Calculated properties

| compound | case | functional | remark | result |
|---|---|---|---|---|
| a shorted capacitor of polar (Pca21) ZrO2 (001) between Ti-ended TiN(111) electrodes | 8 cation planes thick, rock-salt TiN strained to fit the film, abrupt single-domain model, polarization counted from cubic fluorite, with 1/2 N added for each outermost cation at its top interface, polarized toward the top interface | HSE06 band edges on the r²SCAN+rVV10 line-up | this method missed its lab check | conduction-band offset from the electrode Fermi level (P away from the interface) 1.33 eV; electron Schottky barrier height with polarization pointing toward the interface 0.92 eV; hole injection barrier at the electrode from which the polarization points away 4.23 eV; hole Schottky barrier height with polarization pointing toward the interface 4.63 eV |
| capacitor at V = 0 (film: wurtzite Zn0.67Mg0.33O (0001), both electrodes: RuAl (001) with Al termination) | 8 cation planes thick, ordered alloy with zigzag chains of the rarer cation, CsCl-type RuAl strained to fit the film, abrupt single-domain model | PBEsol with a finer k-mesh on r²SCAN+rVV10 geometries | the same calculation in HSE06 missed its lab check; the electrode is strained by up to 5.9%; sensitive to the k-mesh; carriers spilled into the film in r2SCAN+rVV10, so barriers and fields reflect a pinned band edge, not the interface | conduction-band offset from the electrode Fermi level (P away from the interface) -0.47 eV; electron Schottky barrier height with polarization pointing toward the interface -0.81 eV; hole injection barrier at the electrode from which the polarization points away 2.10 eV; hole Schottky barrier height with polarization pointing toward the interface 2.44 eV |
| MFM capacitor at 0 V (ferroelectric: Pca21 Hf0.5Zr0.5O2 (111), both electrodes: Pt (111)) | 10 cation planes thick, ordered alloy, fcc Pt strained to fit the film, abrupt single-domain model, polarization counted from cubic fluorite | HSE06 band edges on the r²SCAN+rVV10 line-up | this method missed its lab check; an electrode reconstructed | conduction-band offset from the electrode Fermi level (P away from the interface) 2.85 eV; electron Schottky barrier height with polarization pointing toward the interface 2.82 eV; hole injection barrier at the electrode from which the polarization points away 2.89 eV; hole Schottky barrier height with polarization pointing toward the interface 2.92 eV |
| polar tetragonal (P4mm) PbTiO3(001) slab between the (001) faces of two short-circuited rhodium electrodes | 16 cation planes thick, ending in TiO2 below and PbO above, fcc Rh strained to fit the film, abrupt single-domain model, polarized away from the top interface | TASK on r²SCAN+rVV10 geometries | the same calculation in HSE06 missed its lab check; carriers spilled into the film in r2SCAN+rVV10, so barriers and fields reflect a pinned band edge, not the interface | conduction-band offset from the electrode Fermi level (P away from the interface) 1.12 eV; electron Schottky barrier height with polarization pointing toward the interface -0.41 eV; hole injection barrier at the electrode from which the polarization points away 1.36 eV; hole Schottky barrier height with polarization pointing toward the interface 2.90 eV |
| shorted MIM capacitor with a wurtzite Al0.67Sc0.33N(0001) dielectric and Mo(110) electrodes | 8 cation planes thick, ordered alloy with zigzag chains of the rarer cation, bcc Mo strained to fit the film, abrupt single-domain model, with Al in place of all the outermost cations at its top interface, polarized away from the top interface | RPBE on r²SCAN+rVV10 geometries | the same calculation in HSE06 missed its lab check | conduction-band offset from the electrode Fermi level (P away from the interface) 0.84 eV; electron Schottky barrier height with polarization pointing toward the interface 1.30 eV; hole injection barrier at the electrode from which the polarization points away 2.21 eV; hole Schottky barrier height with polarization pointing toward the interface 1.75 eV |
| orthorhombic (Pca2_1) Hf0.5Zr0.5O2(001) ferroelectric capacitor with Ti-terminated TiN(111) electrodes at zero bias | 8 cation planes thick, ordered alloy, rock-salt TiN strained to fit the film, abrupt single-domain model, polarization counted from cubic fluorite, with Nb in place of all the outermost cations and 1/2 O added for each outermost cation at its top interface, polarized away from the top interface | spin-polarized r²SCAN+rVV10 on geometries relaxed without spin | the same calculation in HSE06 missed its lab check; the film became distorted at an interface | conduction-band offset from the electrode Fermi level (P away from the interface) 1.65 eV; electron Schottky barrier height with polarization pointing toward the interface 0.33 eV; hole injection barrier at the electrode from which the polarization points away 2.92 eV; hole Schottky barrier height with polarization pointing toward the interface 4.25 eV |
| orthorhombic (Pca2_1) ZrO2(001) ferroelectric capacitor with N-terminated ZrN(111) electrodes at zero bias | 8 cation planes thick, rock-salt ZrN strained to fit the film, single domain, polarization counted from cubic fluorite | RPBE on r²SCAN+rVV10 geometries | the same calculation in HSE06 missed its lab check; the electrode is strained by up to 6.2%; an electrode reconstructed; an interface reacted | conduction-band offset from the electrode Fermi level (P away from the interface) 1.87 eV; electron Schottky barrier height with polarization pointing toward the interface 1.29 eV; hole injection barrier at the electrode from which the polarization points away 2.13 eV; hole Schottky barrier height with polarization pointing toward the interface 2.71 eV |
| a shorted capacitor of wurtzite Al0.67Sc0.33N (0001) between Ti-ended TiN(111) electrodes | 8 cation planes thick, ordered alloy with zigzag chains of the rarer cation, rock-salt TiN strained to fit the film, single domain, with Ga in place of all the outermost cations at its top interface, polarized away from the top interface | LDA on r²SCAN+rVV10 geometries | the same calculation in HSE06 missed its lab check; the electrode is strained by up to 5.6%; an interface reacted; carriers spilled into the film in r2SCAN+rVV10, so barriers and fields reflect a pinned band edge, not the interface | conduction-band offset from the electrode Fermi level (P away from the interface) -0.75 eV; electron Schottky barrier height with polarization pointing toward the interface 1.59 eV; hole injection barrier at the electrode from which the polarization points away 3.82 eV; hole Schottky barrier height with polarization pointing toward the interface 1.48 eV |
| a shorted capacitor of polar (Pca21) Hf0.5Zr0.5O2 (001) between Si-ended CoSi2(001) electrodes | 8 cation planes thick, ordered alloy, fluorite-type CoSi2 strained to fit the film, abrupt single-domain model, polarization counted from cubic fluorite, with 1/2 O removed for each outermost cation at its top interface, polarized toward the top interface | PBEsol with a finer k-mesh on r²SCAN+rVV10 geometries | the same calculation in HSE06 missed its lab check; the electrode is strained by up to 5.1% | conduction-band offset from the electrode Fermi level (P away from the interface) 1.26 eV; electron Schottky barrier height with polarization pointing toward the interface 1.12 eV; hole injection barrier at the electrode from which the polarization points away 2.76 eV; hole Schottky barrier height with polarization pointing toward the interface 2.90 eV |
| orthorhombic (Pca2_1) Hf0.5Zr0.5O2(001) ferroelectric capacitor with O-terminated RuO2(100) electrodes at zero bias | 8 cation planes thick, ordered alloy, rutile RuO2 strained to fit the film, abrupt single-domain model, polarization counted from cubic fluorite, with 1/2 O removed and 1/2 F added for each outermost cation at its top interface, polarized away from the top interface | spin-polarized r²SCAN+rVV10 on geometries relaxed without spin | the same calculation in HSE06 missed its lab check; sensitive to spin | conduction-band offset from the electrode Fermi level (P away from the interface) 3.09 eV; electron Schottky barrier height with polarization pointing toward the interface 1.87 eV; hole injection barrier at the electrode from which the polarization points away 1.50 eV; hole Schottky barrier height with polarization pointing toward the interface 2.72 eV |
| a shorted capacitor of tetragonal (P4mm) PbTiO3 (001) between Ni-ended NiAl(001) electrodes | 16 cation planes thick, ending in TiO2 below and PbO above, CsCl-type NiAl strained to fit the film, abrupt single-domain model, polarized toward the top interface | PBEsol with a finer k-mesh on r²SCAN+rVV10 geometries | the same calculation in HSE06 missed its lab check | conduction-band offset from the electrode Fermi level (P away from the interface) 0.87 eV; electron Schottky barrier height with polarization pointing toward the interface 0.33 eV; hole injection barrier at the electrode from which the polarization points away 0.80 eV; hole Schottky barrier height with polarization pointing toward the interface 1.35 eV |
| shorted metal-insulator-metal capacitor with VN(001) electrodes and a wurtzite Al0.67Sc0.33N(0001) dielectric | 8 cation planes thick, ordered alloy with zigzag chains of the rarer cation, rock-salt VN strained to fit the film, abrupt single-domain model | HSE06 band edges on the r²SCAN+rVV10 line-up | this method missed its lab check; sensitive to spin | conduction-band offset from the electrode Fermi level (P away from the interface) 1.77 eV; electron Schottky barrier height with polarization pointing toward the interface 0.96 eV; hole injection barrier at the electrode from which the polarization points away 2.16 eV; hole Schottky barrier height with polarization pointing toward the interface 2.97 eV |
| orthorhombic (Pca2_1) Hf0.5Zr0.5O2(001) ferroelectric capacitor with Ta-terminated TaN(111) electrodes at zero bias | 8 cation planes thick, ordered alloy, rock-salt TaN strained to fit the film, abrupt single-domain model, polarization counted from cubic fluorite, with 1/2 O removed and 1/2 N added for each outermost cation at its top interface, polarized toward the top interface | LDA on r²SCAN+rVV10 geometries | the same calculation in HSE06 missed its lab check; an electrode reconstructed; a band edge is near the Fermi level in r2SCAN+rVV10, so carriers may spill into the film; electrons in the film probably pin an interface's barrier | conduction-band offset from the electrode Fermi level (P away from the interface) 0.72 eV; electron Schottky barrier height with polarization pointing toward the interface 0.19 eV; hole injection barrier at the electrode from which the polarization points away 3.25 eV; hole Schottky barrier height with polarization pointing toward the interface 3.79 eV |
| a shorted capacitor of wurtzite Al0.67Sc0.33N (0001) between Pt(111) electrodes | 8 cation planes thick, ordered alloy with zigzag chains of the rarer cation, fcc Pt strained to fit the film, abrupt single-domain model, with Ga in place of all the outermost cations at its top interface, polarized toward the top interface | spin-polarized r²SCAN+rVV10 on geometries relaxed without spin | the same calculation in HSE06 missed its lab check | conduction-band offset from the electrode Fermi level (P away from the interface) 1.79 eV; electron Schottky barrier height with polarization pointing toward the interface 2.29 eV; hole injection barrier at the electrode from which the polarization points away 1.50 eV; hole Schottky barrier height with polarization pointing toward the interface 1.00 eV |
| shorted MIM capacitor with a wurtzite Al0.67Sc0.33N(0001) dielectric and W(110) electrodes | 8 cation planes thick, ordered alloy with zigzag chains of the rarer cation, bcc W strained to fit the film, abrupt single-domain model, with 1/3 N removed for each outermost cation at its top interface, polarized toward the top interface | r²SCAN+rVV10 | the same calculation in HSE06 missed its lab check | conduction-band offset from the electrode Fermi level (P away from the interface) 0.99 eV; electron Schottky barrier height with polarization pointing toward the interface 1.14 eV; hole injection barrier at the electrode from which the polarization points away 2.34 eV; hole Schottky barrier height with polarization pointing toward the interface 2.19 eV |
| shorted capacitor of wurtzite Al0.67Sc0.33N (0001) on Al(111) and under Ru(0001) | 8 cation planes thick, ordered alloy with zigzag chains of the rarer cation, fcc Al and hcp Ru strained to fit the film, abrupt single-domain model, polarized away from the top interface | LDA on r²SCAN+rVV10 geometries | the same calculation in HSE06 missed its lab check | conduction-band offset from the electrode Fermi level (P away from the interface) 1.02 eV; electron Schottky barrier height with polarization pointing toward the interface 0.69 eV; hole injection barrier at the electrode from which the polarization points away 1.65 eV; hole Schottky barrier height with polarization pointing toward the interface 1.98 eV |
| a shorted capacitor of wurtzite Al0.67Sc0.33N (0001) on W(110) and under Al(111) | 8 cation planes thick, ordered alloy with zigzag chains of the rarer cation, bcc W and fcc Al strained to fit the film, abrupt single-domain model, polarized toward the top interface | RPBE on r²SCAN+rVV10 geometries | the same calculation in HSE06 missed its lab check | conduction-band offset from the electrode Fermi level (P away from the interface) 0.77 eV; electron Schottky barrier height with polarization pointing toward the interface 0.98 eV; hole injection barrier at the electrode from which the polarization points away 2.18 eV; hole Schottky barrier height with polarization pointing toward the interface 1.98 eV |
| polar tetragonal (P4mm) KNbO3(001) slab between the (001) faces of two short-circuited platinum electrodes | 16 cation planes thick, ending in NbO2 below and KO above, fcc Pt strained to fit the film, abrupt single-domain model, polarized toward the top interface, reached by spontaneous reversal from the opposite polarity | r²SCAN+rVV10 | the same calculation in HSE06 missed its lab check; a band edge is near the Fermi level in r2SCAN+rVV10, so carriers may spill into the film | conduction-band offset from the electrode Fermi level (P away from the interface) 0.04 eV; electron Schottky barrier height with polarization pointing toward the interface 0.11 eV; hole injection barrier at the electrode from which the polarization points away 1.94 eV; hole Schottky barrier height with polarization pointing toward the interface 1.87 eV |
| orthorhombic (Pca2_1) Hf0.5Zr0.5O2(001) ferroelectric capacitor with Mo(110) electrodes at zero bias | 8 cation planes thick, ordered alloy, at +2% biaxial strain, bcc Mo strained to fit the film, abrupt single-domain model, polarization counted from cubic fluorite | PBEsol on r²SCAN+rVV10 geometries | the same calculation in HSE06 missed its lab check | electron Schottky barrier height with polarization pointing toward the interface 1.37 eV |
| MFM capacitor at 0 V (ferroelectric: Pca21 Hf0.5Zr0.5O2 (111), both electrodes: Rh (111)) | 6 cation planes thick, ordered alloy, fcc Rh strained to fit the film, abrupt single-domain model, polarization counted from cubic fluorite, with 1 O added for each outermost cation at its top interface, polarized away from the top interface | TASK on r²SCAN+rVV10 geometries | the same calculation in HSE06 missed its lab check | conduction-band offset from the electrode Fermi level (P away from the interface) 3.35 eV; electron Schottky barrier height with polarization pointing toward the interface 2.56 eV; hole injection barrier at the electrode from which the polarization points away 1.90 eV; hole Schottky barrier height with polarization pointing toward the interface 2.69 eV |
| RuAl(110)/Pca2_1-Hf0.5Zr0.5O2(001)/RuAl(110) heterostructure under short-circuit boundary conditions | 8 cation planes thick, ordered alloy, CsCl-type RuAl strained to fit the film, abrupt single-domain model, polarization counted from cubic fluorite, with 1/2 O removed and 1/2 N added for each outermost cation at its top interface, polarized toward the top interface | PBEsol on r²SCAN+rVV10 geometries | the same calculation in HSE06 missed its lab check | conduction-band offset from the electrode Fermi level (P away from the interface) 1.38 eV; electron Schottky barrier height with polarization pointing toward the interface 1.42 eV; hole injection barrier at the electrode from which the polarization points away 2.66 eV; hole Schottky barrier height with polarization pointing toward the interface 2.62 eV |
| polar tetragonal (P4mm) PbZr0.5Ti0.5O3(001) slab between the (001) faces of two short-circuited aluminum electrodes | 16 cation planes thick, ending in (Zr,Ti)O2 below and PbO above, ordered alloy, fcc Al strained to fit the film, abrupt single-domain model, polarized toward the top interface | RPBE on r²SCAN+rVV10 geometries | the same calculation in HSE06 missed its lab check; an electrode reconstructed; carriers spilled into the film in r2SCAN+rVV10, so barriers and fields reflect a pinned band edge, not the interface | conduction-band offset from the electrode Fermi level (P away from the interface) -0.20 eV; electron Schottky barrier height with polarization pointing toward the interface 0.68 eV; hole injection barrier at the electrode from which the polarization points away 2.68 eV; hole Schottky barrier height with polarization pointing toward the interface 1.80 eV |
| a shorted capacitor of tetragonal (P4mm) PbTiO3 (001) between Fe(001) electrodes | 17 cation planes thick, ending in TiO2, bcc Fe strained to fit the film, abrupt single-domain model | LDA on r²SCAN+rVV10 geometries | the same calculation in HSE06 missed its lab check; carriers spilled into the film in r2SCAN+rVV10, so barriers and fields reflect a pinned band edge, not the interface; electrons in the film probably pin an interface's barrier | conduction-band offset from the electrode Fermi level (P away from the interface) 0.19 eV; electron Schottky barrier height with polarization pointing toward the interface -0.31 eV; hole injection barrier at the electrode from which the polarization points away 1.41 eV; hole Schottky barrier height with polarization pointing toward the interface 1.92 eV |
| (001)-oriented ferroelectric BaTiO3 film (P4mm) sandwiched between short-circuited VN(001) electrodes | 16 cation planes thick, ending in TiO2 below and BaO above, rock-salt VN strained to fit the film, abrupt single-domain model, polarized away from the top interface | HSE06 band edges on the r²SCAN+rVV10 line-up | this method missed its lab check; carriers spilled into the film in r2SCAN+rVV10, so barriers and fields reflect a pinned band edge, not the interface | conduction-band offset from the electrode Fermi level (P away from the interface) -0.02 eV; electron Schottky barrier height with polarization pointing toward the interface 0.31 eV; hole injection barrier at the electrode from which the polarization points away 3.36 eV; hole Schottky barrier height with polarization pointing toward the interface 3.03 eV |